Computed values

Calculations on the point defect In_Sn (site 2 of 2) in tetragonal Hg1 Mg1 P4 Sn2 in I-4 (site fraction 1/8) with DFT (r2SCAN) yield a lattice parameter a of 5.885 Å, a lattice parameter c of 11.65 Å, a mean distance between the dopant and its 4 nearest neighbours of 2.546 Å and a ΔV/V (per-atom volumes) of 0.009 %.